Simulation summary

compound, space group, system, functional, electronic density of states near the Fermi level (within about 0.4 eV) [states/eV per atom]
orthorhombic Sr2HfPt4Ge3, C222, "Au_{Pt} defect (site 1 of 3), 1 in 12", HISS, 0.388
trigonal Ta2NbWC2, P3m1, "Nb_{W}^× defect, 24-atom cell", r²SCAN, 0.323